Calculated properties

Formula & Space group & Case & Functional & Lowest optical phonon at the zone centre (negative if imaginary) [cm⁻¹] \\
\hline
trigonal ordered Mg0.25Zn0.75O & P3m1 & under uniaxial strain of -2% in the [0001] direction & DFT (PBEsol) & 76.00 \\
tetragonal K2PbSnI6 & P4/mmm & - & PET-MAD-S 1.6 (machine-learned potential) & -51.80 \\